First-principles data

sigma-5 (310)[001] symmetric tilt grain boundary in fcc Cu with Fe impurity, Cu substitutional site, 1.1 Å off the boundary plane, 1 solute/0.81 nm²
functional: r2SCAN
remark: this method missed its lab check
impurity segregation energy with respect to the substitutional position in bulk Cu (negative = attractive): 0.10 eV

amorphous Ga-Zn oxide (Ga:Zn = 5:1), O atom (of a hydroxyl; neighbours Ga at 1.92 Å (which has 5 O), Ga at 2.17 Å (5 O); H at 0.970 Å; 0.97 Å from the defect) at interstitial H (charge -1; as a hydroxyl; nearest metals Ga at 2.3 Å, Ga at 2.3 Å, Zn at 3.0 Å, Ga at 3.0 Å and Ga at 3.1 Å)
functional: r2SCAN
remark: not checked against measurements; a learned potential made the glass; the structure isn't a minimum in HSE06; metals trap two of the electrons; without the cell's charged background, about 0.2 eV higher per unit of positive charge; with the core hole its sign may differ
initial-state contribution to the O 1s binding energy shift from the average over O atoms in the defect-free film: -0.64 eV
defect-induced initial-state shift in the O 1s binding energy of the same atom: -0.20 eV

bulk AlF3 (R-3c), etch reaction AlF3(s) + DME(g) → AlF3(DME)(g) (DME = 1,2-dimethoxyethane)
functional: r²SCAN+rVV10
energy of the overall reaction per atom removed: 1.66 eV

α-Al$_2$O$_3$ (R$\bar{3}$c), interstitial oxygen complexed with substitutional hafnium on the aluminum site, charge +2, spin 1/2, about C1 symmetry, nucleus: O with 4 Al at 1.87 to 2.03 Å, 3.55 Å from the atom with the most spin
functional: r²SCAN on HSE06 geometries
electric quadrupole interaction constant eQV_zz/h of O-17: 2.18 MHz
local spin population from Voronoi analysis: 0.020 electrons

zinc blende BP (F$\bar{4}$3m), substitutional hydrogen on the phosphorus site, charge state -1, 1 unpaired electron, off-center H
functional: PBEsol (partly with r²SCAN force constants) + T-matrix
remark: not checked against measurements; leaves out scattering by the defect's spin or reorientation; from a small supercell, whose images affect the defect strongly
lowest resonant phonon-scattering frequency, sharp or broad, from the scattering phase shifts: 5.2 THz

Nb single atom on defective free-standing 1H-MoSe$_2$ monolayer with a four-atom vacancy (1 Mo + 3 neighbouring Se) cut from the upper side
functional: rev-vdW-DF2 on r²SCAN+rVV10 geometries
remark: not checked against measurements; leaving the opening costs more
activation energy for passing through the sheet from above, starting from the landing site: 0.06 eV
E$_a$ for penetration of the sheet from below, from the landing site: 0.29 eV

second transition state in the aqueous cleavage of the Si-N bond of Si(NH2)F2-NHSiH3 (a cluster model of silicon nitride) by F⁻ with NH4⁺, 3 further explicit waters, etchant at 1 mol/L, its parts already together, associative path; at this point: H transfer
functional: B3LYP-D4/C-PCM
silicon–nitrogen separation along the bond to the leaving group: 1.713 Å
magnitude of the unstable-mode frequency: 975 cm-1

amorphous Ga-Zn oxide (Ga:Zn = 1:1), O atom (bonded to 3 Ga and 1 Zn; to 2 Ga and 1 Zn without the defect; 2.92 Å from the defect) at an O vacancy (charge +2; the missing O was bonded to 2 Ga and 1 Zn; nearest metals Zn at 2.0 Å, Ga at 2.2 Å, Ga at 2.9 Å, Zn at 3.3 Å and Ga at 3.5 Å)
functional: r2SCAN
remark: such values missed their lab check; a learned potential made the glass
C_Q (e²qQ/h) of ¹⁷O: 2.48 MHz
quadrupole asymmetry parameter η: 0.88

reactant complex of the gas-phase protolysis TaH3Cp2 + CH3C(O)OH → TaH3(CH3C(O)O)Cp + CpH, in the singlet electronic state
functional: r²SCAN-D4//ωB97X-D3(BJ)
remark: not checked against measurements
enthalpy at 298 K with respect to the infinitely separated reactants: -38.4 kJ mol⁻¹

gaseous Ga(dmae), name: (2-dimethylaminoethoxo)gallium
functional: G0W0@ωB97X-D3(BJ)//ωB97X-D3(BJ)
BE of occupied level 1 (levels counted from the highest, degeneracies grouped): 7.9 eV

amorphous indium zinc oxide with an atomic In:Zn ratio of 1:2, In atom (bonded to 6 O; 3.76 Å from the defect) at an O vacancy holding two H (charge +2; as one H on metal and a hydroxyl; the missing O was bonded to 1 In and 3 Zn; nearest metals Zn at 1.9 Å, Zn at 2.0 Å, In at 2.2 Å, Zn at 2.2 Å and Zn at 2.8 Å)
functional: HSE06 on r²SCAN geometries
remark: such values missed their lab check, which had only other elements; a learned potential made the glass; the sign means little, as η is near 1
QCC C_Q for In-115: -157 MHz

Al vacancy near the interface of pseudomorphic Al$_{0.5}$Ga$_{0.5}$N on GaN(0001), 1.6 Å into the Al0.5Ga0.5N from interface 1, the Ga face, (0001), of GaN against Al0.5Ga0.5N, at a site bonded to 4 N, Fermi level at the VBM of GaN, against fcc Al
functional: HISS
remark: one site in one model; the defect moves or rebonds away from this site; a hybrid's energy for a metal is a doubtful reference; not checked against measurements
E$_{form}$(q = +4): 6.16 eV
E$_{form}$(q = +3): 6.58 eV
E$_{form}$(q = +2): 7.96 eV